crystal  case  theory  remark  result
a-Si$_3$N$_4$ with 4.3 NH$_2$/nm² and 4.3 NH/nm²  bis(ethylcyclopentadienyl)ruthenium adsorbed on a full inhibitor layer of butyltrihydroxysilane (bound by Si(nBu)(OH)3 + NH2* → SiC4H11O3* + NH3; 3.4 per nm²), less one molecule per cell,, 1.16 nm² cell  transition-state theory on r2SCAN+rVV10  not checked against measurements; one patch of a glass that a learned potential made; the reference layer relaxed to a lower form; the slab has a lower form; with estimated vibrations  Arrhenius activation energy for molecular desorption (250 °C) 1.14 eV; log10 of the desorption prefactor of the molecularly adsorbed species in s⁻¹ at 250 °C 18.2; common logarithm of k$_{des}$ in s⁻¹ for the molecularly adsorbed species leaving intact at 150 °C 4.6; common logarithm of k$_{des}$ in s⁻¹ for the molecularly adsorbed species leaving intact at 250 °C 7.3; common logarithm of k$_{des}$ in s⁻¹ for the molecularly adsorbed species leaving intact at 350 °C 9.0
Ru(0001) (clean surface)  dichlorobis(cyclopentadienyl)hafnium adsorbed on a full inhibitor layer of acetylacetone (enol) (bound by Hacac → C5H7O2* + ½ H2; 2.5 per nm²), less one molecule per cell,, 1.57 nm² cell  transition-state theory on optB88-vdW//r2SCAN+rVV10  not checked against measurements; with estimated vibrations  Arrhenius activation energy for molecular desorption (250 °C) 1.22 eV; common logarithm of k$_{des}$ in s⁻¹ for the molecularly adsorbed species leaving intact at 150 °C 4.0; common logarithm of k$_{des}$ in s⁻¹ for the molecularly adsorbed species leaving intact at 250 °C 6.8; common logarithm of k$_{des}$ in s⁻¹ for the molecularly adsorbed species leaving intact at 350 °C 8.7
amorphous Al2O3 with 7.2 OH per nm²  Mo(CO)6 adsorbed on a full inhibitor layer of bis(dimethylamino)dimethylsilane (bound by SiMe2(NMe2)2 + H* → SiC4H12N* + C2H7N; 1.8 per nm²), 1.11 nm² cell  transition-state theory on ωB97M-V//r2SCAN+rVV10  not checked against measurements; one patch of a glass that a learned potential made; the slab has a lower form; with estimated vibrations  Arrhenius activation energy for molecular desorption (250 °C) 0.47 eV; common logarithm of k$_{des}$ in s⁻¹ for the molecularly adsorbed species leaving intact at 150 °C 10.8; common logarithm of k$_{des}$ in s⁻¹ for the molecularly adsorbed species leaving intact at 250 °C 11.9; common logarithm of k$_{des}$ in s⁻¹ for the molecularly adsorbed species leaving intact at 350 °C 12.6
methylated a-SiO$_2$ representing SiOCH, with surface densities of 2.8 nm⁻² for Si-CH$_3$ and 1.4 nm⁻² for OH  bis(cyclopentadienyl)dimethylhafnium adsorbed, 1.45 nm² cell  transition-state theory on rev-vdW-DF2//r2SCAN+rVV10  not checked against measurements; one patch of a glass that a learned potential made; the slab may have a lower form  Arrhenius activation energy for molecular desorption (250 °C) 0.55 eV; common logarithm of k$_{des}$ in s⁻¹ for the molecularly adsorbed species leaving intact at 150 °C 11.3; common logarithm of k$_{des}$ in s⁻¹ for the molecularly adsorbed species leaving intact at 250 °C 12.6
amorphous HfO$_2$ with 6.7 OH/nm²  tetrakis(ethylmethylamido)hafnium adsorbed on a full inhibitor layer of trimethoxy(propyl)silane (bound by Si(nPr)(OMe)3 + H* → SiC5H13O2* + CH4O; 2.5 per nm²), less one molecule per cell,, 1.19 nm² cell  transition-state theory on optB88-vdW//r2SCAN+rVV10  not checked against measurements; crowded by its periodic images; one patch of a glass that a learned potential made; with estimated vibrations  Arrhenius activation energy for molecular desorption (250 °C) 1.22 eV; common logarithm of k$_{des}$ in s⁻¹ for the molecularly adsorbed species leaving intact at 150 °C 5.9; common logarithm of k$_{des}$ in s⁻¹ for the molecularly adsorbed species leaving intact at 250 °C 8.7; common logarithm of k$_{des}$ in s⁻¹ for the molecularly adsorbed species leaving intact at 350 °C 10.6
Co(0001) (clean surface)  MoCl5 adsorbed on a full inhibitor layer of aniline (bound by aniline → C6H6N* + ½ H2; 2.0 per nm²), less one molecule per cell,, 1.47 nm² cell  transition-state theory on optB88-vdW//r2SCAN+rVV10  not checked against measurements; its electronic state is in doubt; with estimated vibrations  Arrhenius activation energy for molecular desorption (400 °C) 4.03 eV; common logarithm of k$_{des}$ in s⁻¹ for the molecularly adsorbed species leaving intact at 250 °C -21.0; common logarithm of k$_{des}$ in s⁻¹ for the molecularly adsorbed species leaving intact at 400 °C -12.3; common logarithm of k$_{des}$ in s⁻¹ for the molecularly adsorbed species leaving intact at 550 °C -6.8
clean C54-TiSi$_2$(001)  MoCl5 adsorbed on a full inhibitor layer of acetic acid (bound by AcOH → C2H3O2* + H*; 3.2 per nm²), less one molecule per cell,, 1.57 nm² cell  transition-state theory on r2SCAN+rVV10  not checked against measurements; the slab has a lower form; with estimated vibrations  Arrhenius activation energy for molecular desorption (400 °C) 3.92 eV; log10 of the desorption prefactor of the molecularly adsorbed species in s⁻¹ at 400 °C 19.4; common logarithm of k$_{des}$ in s⁻¹ for the molecularly adsorbed species leaving intact at 250 °C -18.4; common logarithm of k$_{des}$ in s⁻¹ for the molecularly adsorbed species leaving intact at 400 °C -10.0; common logarithm of k$_{des}$ in s⁻¹ for the molecularly adsorbed species leaving intact at 550 °C -4.6
monoclinic ZrO$_2$(-111), hydroxylated (4.5 bridging OH per nm²)  tricarbonyl(2,3-dimethylbutadiene)ruthenium adsorbed, 1.33 nm² cell  transition-state theory on rev-vdW-DF2//r2SCAN+rVV10  not checked against measurements  Arrhenius activation energy for molecular desorption (250 °C) 0.63 eV; common logarithm of k$_{des}$ in s⁻¹ for the molecularly adsorbed species leaving intact at 150 °C 10.4; common logarithm of k$_{des}$ in s⁻¹ for the molecularly adsorbed species leaving intact at 250 °C 11.9; common logarithm of k$_{des}$ in s⁻¹ for the molecularly adsorbed species leaving intact at 350 °C 12.9
W(110) (clean surface)  MoCl5 adsorbed on a full inhibitor layer of 1,2-ethanedithiol (bound by ethanedithiol → C2H4* + 2 S* + H2; 2.0 per nm²), less one molecule per cell,, 1.48 nm² cell  transition-state theory on r2SCAN+rVV10  not checked against measurements; the inhibitors move aside, over an unknown barrier; with estimated vibrations  Arrhenius activation energy for molecular desorption (400 °C) 5.43 eV; log10 of the desorption prefactor of the molecularly adsorbed species in s⁻¹ at 400 °C 18.7; common logarithm of k$_{des}$ in s⁻¹ for the molecularly adsorbed species leaving intact at 250 °C -33.7; common logarithm of k$_{des}$ in s⁻¹ for the molecularly adsorbed species leaving intact at 400 °C -22.0; common logarithm of k$_{des}$ in s⁻¹ for the molecularly adsorbed species leaving intact at 550 °C -14.6
bare Mo(110)  Mo(CO)6 adsorbed on a full inhibitor layer of butanethiol (bound by BuSH → C4H9S* + ½ H2; 5.9 per nm²), less one molecule per cell,, 1.54 nm² cell  transition-state theory on r2SCAN+rVV10  not checked against measurements; with estimated vibrations  Arrhenius activation energy for molecular desorption (250 °C) 0.40 eV; log10 of the desorption prefactor of the molecularly adsorbed species in s⁻¹ at 250 °C 16.4; common logarithm of k$_{des}$ in s⁻¹ for the molecularly adsorbed species leaving intact at 150 °C 11.7; common logarithm of k$_{des}$ in s⁻¹ for the molecularly adsorbed species leaving intact at 250 °C 12.6
amorphous TiO2 with 4.1 OH per nm²  tetrakis(dimethylamido)hafnium adsorbed on a full inhibitor layer of bis(dimethylamino)dimethylsilane (bound by SiMe2(NMe2)2 + H* → SiC4H12N* + C2H7N; 2.0 per nm²), less one molecule per cell,, 1.46 nm² cell  transition-state theory on HSE06-D3(BJ)//r2SCAN+rVV10  not checked against measurements; one patch of a glass that a learned potential made; with estimated vibrations  Arrhenius activation energy for molecular desorption (250 °C) 1.92 eV; common logarithm of k$_{des}$ in s⁻¹ for the molecularly adsorbed species leaving intact at 150 °C 0.1; common logarithm of k$_{des}$ in s⁻¹ for the molecularly adsorbed species leaving intact at 250 °C 4.5; common logarithm of k$_{des}$ in s⁻¹ for the molecularly adsorbed species leaving intact at 350 °C 7.4
amorphous InGaZnO$_4$ with 6.9 OH/nm²  aniline adsorbed, 1.16 nm² cell  transition-state theory on rev-vdW-DF2//r2SCAN+rVV10  not checked against measurements; one patch of a glass that a learned potential made; the slab has a lower form  Arrhenius activation energy for molecular desorption (250 °C) 0.86 eV; common logarithm of k$_{des}$ in s⁻¹ for the molecularly adsorbed species leaving intact at 150 °C 8.2; common logarithm of k$_{des}$ in s⁻¹ for the molecularly adsorbed species leaving intact at 250 °C 10.2; common logarithm of k$_{des}$ in s⁻¹ for the molecularly adsorbed species leaving intact at 350 °C 11.5; common logarithm of k$_{des}$ in s⁻¹ for the molecularly adsorbed species leaving intact at 450 °C 12.4
pristine TiN(100)  WF6 adsorbed on a full inhibitor layer of bis(dimethylamino)dimethylsilane (bound by SiMe2(NMe2)2 → SiC4H12N* + C2H6N*; 1.1 per nm²), 1.78 nm² cell  transition-state theory on optB88-vdW//r2SCAN+rVV10  not checked against measurements; with estimated vibrations  Arrhenius activation energy for molecular desorption (400 °C) 2.96 eV; common logarithm of k$_{des}$ in s⁻¹ for the molecularly adsorbed species leaving intact at 250 °C -10.6; common logarithm of k$_{des}$ in s⁻¹ for the molecularly adsorbed species leaving intact at 400 °C -4.3; common logarithm of k$_{des}$ in s⁻¹ for the molecularly adsorbed species leaving intact at 550 °C -0.2
bare Si(100), with buckled dimers (p(2×2))  AsH3 adsorbed, 1.18 nm² cell  transition-state theory on HSE06-D3(BJ)//r2SCAN+rVV10  not checked against measurements  Arrhenius activation energy for molecular desorption (250 °C) 1.08 eV; common logarithm of k$_{des}$ in s⁻¹ for the molecularly adsorbed species leaving intact at 150 °C 2.7; common logarithm of k$_{des}$ in s⁻¹ for the molecularly adsorbed species leaving intact at 250 °C 5.1; common logarithm of k$_{des}$ in s⁻¹ for the molecularly adsorbed species leaving intact at 350 °C 6.8; common logarithm of k$_{des}$ in s⁻¹ for the molecularly adsorbed species leaving intact at 450 °C 8.0
amorphous Ta2O5 with 4.7 OH per nm²  bis(ethylcyclopentadienyl)ruthenium adsorbed on a full inhibitor layer of acetic acid (bound by AcOH + OH* → C2H3O2* + H2O; 3.9 per nm²), 1.27 nm² cell  transition-state theory on r2SCAN+rVV10  not checked against measurements; one patch of a glass that a learned potential made; the slab has a lower form; with estimated vibrations  Arrhenius activation energy for molecular desorption (250 °C) 0.73 eV; log10 of the desorption prefactor of the molecularly adsorbed species in s⁻¹ at 250 °C 18.2; common logarithm of k$_{des}$ in s⁻¹ for the molecularly adsorbed species leaving intact at 150 °C 9.5; common logarithm of k$_{des}$ in s⁻¹ for the molecularly adsorbed species leaving intact at 250 °C 11.2; common logarithm of k$_{des}$ in s⁻¹ for the molecularly adsorbed species leaving intact at 350 °C 12.3
Cu(111) (clean surface)  bis(ethylcyclopentadienyl)ruthenium adsorbed on a full inhibitor layer of trichloro(propyl)silane (bound by Si(nPr)Cl3 → SiC3H7Cl2* + Cl*; 2.0 per nm²), less one molecule per cell,, 1.48 nm² cell  transition-state theory on rev-vdW-DF2//r2SCAN+rVV10  not checked against measurements; with estimated vibrations  Arrhenius activation energy for molecular desorption (250 °C) 0.95 eV; common logarithm of k$_{des}$ in s⁻¹ for the molecularly adsorbed species leaving intact at 150 °C 6.9; common logarithm of k$_{des}$ in s⁻¹ for the molecularly adsorbed species leaving intact at 250 °C 9.1; common logarithm of k$_{des}$ in s⁻¹ for the molecularly adsorbed species leaving intact at 350 °C 10.5